First-principles data

CHCCHCCH* → CHCCH* + CHC* on Mo(110)
functional: non-spin-polarized r2SCAN+rVV10//rev-vdW-DF2 in VASP
remark: the same calculation in rev-vdW-DF2 missed its lab check; these minima needn't be the lowest
ETS − E_min, with min the local minimum just before the transition state: 0.918 eV
barrier of the reverse reaction from the nearest minimum on the product side of the transition state: 0.074 eV